* adlayer of atomic Sc on Sc/Si-terminated ScSi(010) (axes c < a < b), in-plane cell area 1.16 nm²: r2SCAN+rVV10//rev-vdW-DF2 (remark: not checked against measurements; the program warned about an electronic state) ΔEf per adsorbate at 10.3 nm^-2 vs. Sc(s), mean 0.23 eV
* OH-terminated α-cristobalite SiO2(101) bearing 4.9 single Si–OH groups per square nanometer, C atom (in C5H13OSi; bonded to 3 H and Si; one of 2 alike) of the adsorbed product of the step O-SiMe2(NMe2)* + iPrOH → O-SiMe2(OiPr)* + HNMe2 (earlier: SiMe2(NMe2)2 binds at O-H and loses NMe2 as HNMe2), adsorbed at a surface density of 0.61 × 10¹⁴ per cm²: HSE06 ΔSCF on r2SCAN+rVV10 geometries (remark: not checked against measurements; the product may have lower forms) C 1s core-level shift with respect to C bound to 3 H and Si in gaseous bis(dimethylamino)dimethylsilane 0.56 eV
* Si(100)-(2×1) with every dimer capped by one NH2 and one H, the NH2 groups aligned on one side of the row, surface Si atom (bonded to N and 2 Si, and to O of the adsorbate; 1.5 Å below the adsorbate-free surface's top heavy atom) beside reacted acetic acid (inserted into a surface Si-Si bond), adsorbed at a surface density of 0.85 × 10¹⁴ per cm²: r2SCAN ΔSCF on r2SCAN+rVV10 geometries (remark: other products may be lower) BE(Si 2p3/2) relative to E_vac of the surface prior to adsorption (single-line experimental calibration) 104.66 eV, Si 2p3/2 BE shift from the substrate signal 1.41 eV, Si 2p3/2 initial-state shift vs. the substrate line 0.72 eV, final-state term of ΔEB(Si 2p3/2) relative to the substrate peak 0.69 eV
* vanadium on W's site in free-standing monolayer WSe2 (2H) under 2% biaxial compression: r2SCAN+rVV10 (remark: not checked against measurements) neutral formation energy from bcc V and bcc W -0.31 eV
* clean RuAl(110), C atom (bonded to 3 C and Ru; one of 2 alike) of intact adsorbed tricarbonyl(2,3-dimethylbutadiene)ruthenium, adsorbed at a surface density of 1.00 × 10¹⁴ per cm²: RPBE ΔSCF on r2SCAN+rVV10 geometries (remark: not checked against measurements; at best metastable, as a reacted form is lower; a charge-transfer final state, so the main line may lie higher) core-level C 1s binding-energy shift (relative to C bonded to 3 C and Ru in gaseous Ru(dmbd)(CO)3, after adding the adsorbate-free surface's work function) -1.68 eV
* CH3C(C)C(CH2)O/Ru(0001) adsorption system: rev-vdW-DF2 shortest C–Ru bond length between adsorbate and surface 2.01 Å, shortest O–Ru bond length between adsorbate and surface 2.03 Å, largest C-C bond length inside the adsorbate 1.51 Å, intramolecular C–O bond length of the adsorbed species 1.32 Å
* ZrSi2(021) slab with one W atom substituted at the Zr site 4.3 Å below its Si-terminated surface, axes c < a < b: r2SCAN+rVV10 on rescaled rev-vdW-DF2 geometries (remark: the same calculation in rev-vdW-DF2 missed its lab check on pure metals) W-for-Zr substitution energy vs. solid tungsten and zirconium 2.52 eV, energy of segregation from the corresponding site 4.6 Å deep to this site (negative if favorable) -0.04 eV
* amorphous HfO2 with 6.7×10¹⁴ F atoms/cm², reaction Hf* + 4 F* + HNMe2(g) → Hf vacancy + HfF3(NMe2)(g) + HF(g) at a top Hf atom (originally bonded to 5 F and 1 O), surface area of 1.19 nm² per cell: r2SCAN+rVV10 (remark: this method missed its lab check on which materials etch; one patch of a glass that a learned potential made; the surface is metastable, as it has a lower form) overall reaction energy per atom removed 5.41 eV
* amorphous In-Ga-Zn oxide (In:Ga:Zn = 3:2:1), Zn atom (bonded to 4 O at 1.89 to 2.02 Å), defect-free, quenched sample 2: r2SCAN with semicore states (remark: such values missed their lab check; a learned potential made the glass; the sign means little, as η is near 1) ⁶⁷Zn C_Q 17.7 MHz
* bcc Mo(211) under a thin melt-quenched Ta layer, surface cell of 146 Å², layer of 25 atoms/nm², ensemble average over 2 samples: r2SCAN + Boltzmann transport (remark: this method missed its lab check; a learned potential made the layer; so thin a layer can crystallize, which makes the result depend on the cell) complement of the specularity parameter, 1 - p (0 for specular scattering) 0.682, surface-scattering contribution to the resistivity–thickness product per surface, thick-film limit, averaged over current directions 7.83 μΩ cm nm, thickness-normalised excess resistivity Δρ·d for one surface of a thick film, current in the [1-1-1] direction 6.36 μΩ cm nm, thickness-normalised excess resistivity Δρ·d for one surface of a thick film, current in the [01-1] direction 9.30 μΩ cm nm
* S replacing Si at a (011) twin boundary in NiSi (MnP-type), GB solute coverage = 1.51 atoms nm⁻²: RPBE (remark: not checked against measurements) lowest segregation energy relative to the same kind of site in bulk NiSi (negative if bound) -0.18 eV
* gas-phase dissociative electron attachment e⁻ + GeH2(iBu) → GeH(iBu)⁻ + H: B2GP-PLYP-D3(BJ)//ωB97X-D3(BJ) (remark: not checked against measurements) thermodynamic threshold energy at 0 K 1.52 eV
* w-AlN, substitutional carbon impurity at the nitrogen site paired with the hydrogen interstitial, charge -1, spin 1/2, about Cs symmetry, nucleus: C with 1 H at 1.76 Å and 4 Al at 1.91 to 1.96 Å, part of the defect, 1.76 Å from the atom with the most spin: PBEsol on HSE06 geometries (remark: this charge is never the stable one) isotropic ¹³C hyperfine coupling constant 94.2 MHz, ¹³C anisotropic hyperfine parameter b (A∥ = a + 2b) 20.6 MHz, N↑ − N↓ in the atom's Voronoi cell 0.222 electrons
* gas-phase fragmentation of precursor ion [GeCl2(PH3)]⁻ (a loose complex) to product ion [GeCl2]⁻ by neutral loss of PH3: ωB97M-V//ωB97X-D3(BJ) (remark: not checked against measurements) dissociation energy (T = 0 K) 0.16 eV
* amorphous CaMgSi2O6 with one added Ni atom, charge state 0, averaged over the lowest-energy site in each cell: HSE06 on r2SCAN geometries (remark: not checked against measurements; a learned potential made the glass) E_sol (ref. free Ni atom) -1.49 eV
* clean W(110), thiophene adsorbed, A = 1.13 nm² per cell: r2SCAN+rVV10 shortest distance from the molecule's C to the surface's W 2.17 Å, shortest distance from the molecule's S to the surface's W 2.47 Å, maximum C–C bond elongation in the adsorbed molecule relative to the free molecule 8 %, Bader net charge of the adsorbate -1.09 e
* free-standing (112) slab of tetragonal (P42/nmc) ZrO2 with 8 cation layers, Miller indices referred to a 3.6 × 3.6 × 5.2 Å cell, 3 H2O adsorbed per 37 Å² surface cell on each side: LDA on r2SCAN+rVV10 geometries (remark: not checked against measurements; it may have no barrier to the lower form; some molecules are loosely bound and turn easily; sensitive to the arrangement of H; only metastable) absolute vacuum-level difference between the two surfaces 0.00 eV
* CH3Cl bound to the (001) face of β-Mo2N terminated by both molybdenum and nitrogen: detailed balance with unit sticking on optB88-vdW//rev-vdW-DF2 (remark: the same calculation in rev-vdW-DF2 missed its lab check on binding energies) log10 k_des(200 °C) in s⁻¹ 7.2, log10 k_des(300 °C) in s⁻¹ 8.5, log10 k_des(400 °C) in s⁻¹ 9.4
* the aqueous equilibrium [Zr(OH)4(H2O)2] + HF ⇌ [ZrF(OH)3(H2O)2] + H2O: LC-ωPBE-D3(BJ)/SMD//B3LYP-D4 with no outer waters (remark: not checked against measurements, and ωB97M-V/SMD's mean absolute error on binding constants is 8.1 log units) log_10 K (25 °C) 12.2
* gas-phase reaction RuOF4 → RuOF3 + F: a collision-limit estimate on ωB97M-V//PBE0-D3(BJ) with Lindemann falloff (remark: not checked against measurements) log10 of an upper bound on the rate constant in s⁻¹ at 300 °C, in 100 Pa of N2 -8.1
* β-Si3N4 [P63/m], C on N's site next to interstitial O, charge +1, Cs symmetry, local vibrational mode: the 2nd highest of 2, in a phonon gap: RPBE at r2SCAN's lattice (remark: its lab check passed, but had no case like this) harmonic vibrational wavenumber 794 cm^-1
* gas-phase reaction AuMe3(PMe3) → AuMe2(PMe3) + Me: a collision-limit estimate on ωB97M-V//PBE0-D3(BJ) (remark: not checked against measurements) log10 of an upper bound on the high-pressure rate constant in s⁻¹ at 200 °C -7.4, log10 of an upper bound on the high-pressure rate constant in s⁻¹ at 300 °C -2.8, log10 of an upper bound on the high-pressure rate constant in s⁻¹ at 400 °C 0.5
* CoSi2 [Fm-3m], rhodium interstitial: LAK + defect scattering theory (remark: not checked against measurements) residual resistivity per atomic percent in the dilute limit 5.83 μΩ cm per at.%
* amorphous InGaZnO4 with 6.9 OH per nm², Si atom (in a molecule with no bond to the surface; bonded to N and 3 C; one of 2 alike) of intact adsorbed SiMe3(NHSiMe3), coverage 0.86 per nm²: HSE06 ΔSCF on r2SCAN+rVV10 geometries (remark: its lab check passed, but had no case like this; one small patch, and a learned potential made the glass; the surface is metastable, as it has a lower form) BE(Si 2p3/2) relative to E_vac of the surface prior to adsorption (single-line experimental calibration) 105.50 eV
* wurtzite AlN co-doped with Mg (16.7% of cation sites) and Hf (16.7% of cation sites), (0001) thin film under +1% biaxial strain, one quasirandom Al32Mg8Hf8N48 supercell, monodomain state: DFT (LDA) (remark: the same calculation in r2SCAN+rVV10 missed its lab check) clamped-film piezoelectric coefficient d33,f along the film normal 15.88 pm/V
* Ti-site co-substituted SrTiO3 perovskite (1 Al + 1 Nb, 8-f.u. cell), most stable of the arrangements considered, mechanically free, symmetry Pm: r2SCAN+rVV10 (remark: not checked against measurements) mean aluminum–ligand distance 1.934 Å, d_min of Al bonds 1.932 Å, CN_eff(Al) 6, greatest distance of any Al atom from its ideal site 0.02 Å, greatest distance of any O atom from its ideal site 0.28 Å
* fragmentation of ZrI into zirconium and iodine atoms in the vapor phase: r2SCAN-D4//ωB97X-D3(BJ) (remark: not checked against measurements; includes a large, rough spin-orbit shift; a ground state's spin is unsure; an atom's spin-orbit lowering may be too small) bond cleavage energy at 0 K 3.66 eV
* initially bare NiAl(110), after adsorbing 4.3 S per nm², 0.92 nm² cell: r2SCAN+rVV10 mean net atomic charge (Bader) before modification, surface Ni that gains 1 added S neighbors -1.81 e, post-modification mean Bader charge of surface Ni bound to 1 added S -1.41 e, mean Ni–Al back-bond length before modification, for back bonds that stay intact, surface Ni bonded to 1 of the added S 2.448 Å, dbb(Ni–Al), mean over intact back bonds, after modification, surface Ni bonded to 1 added S 2.463 Å
* gaseous nBuSH, name: 1-butanethiol: PBE0-D3(BJ)//ωB97X-D3(BJ) (remark: not checked against measurements; the ion is at best metastable) adiabatic electron affinity EA_ad (anion fragments into a weakly bound complex) -0.58 eV, vertical detachment energy (VDE) of the anion as a loosely bound fragment complex 2.39 eV
* Ca–Ga pair (neutral atoms, isolated), zero of energy at infinitely separated atoms, lowest electronic state obtained: scalar-relativistic r2SCAN (remark: not checked against measurements) pair interaction energy at an interatomic distance of 1.8 Å 4.590 eV, pair interaction energy at an interatomic distance of 2 Å 1.808 eV, pair interaction energy at an interatomic distance of 2.2 Å 0.314 eV, pair interaction energy at an interatomic distance of 2.4 Å -0.412 eV, pair interaction energy at an interatomic distance of 2.6 Å -0.677 eV
* gas-phase dissociative electron attachment e⁻ + GaF3(SMe2) → GaF2(SMe2) + F⁻: ωB97M-V//ωB97X-D3(BJ) (remark: not checked against measurements) thermodynamic threshold energy at 0 K 2.15 eV
* porous methylated silica glass (SiCOH) containing two CH3 groups per three Si (modeled by Si27C18O45H54), one CO molecule, energetically preferred site in one glass model, centered 2.81 Å from the nearest atom of the unperturbed network, closest approach C–H at 2.84 Å, guest at rest: r2SCAN+rVV10 (remark: the glass is a bond-switching model) highest harmonic frequency of the guest (host atoms fixed) 2180 cm^-1, harmonic vibrational frequency of the guest's 2nd highest mode with the glass atoms frozen 130 cm^-1, 3rd highest guest harmonic frequency in the frozen-host approximation 100 cm^-1, rigid-host harmonic frequency ω of guest mode 4 (in descending order of frequency) 70 cm^-1, rigid-host harmonic frequency ω of guest mode 5 (in descending order of frequency) 40 cm^-1, rigid-host harmonic frequency ω of guest mode 6 (in descending order of frequency) 40 cm^-1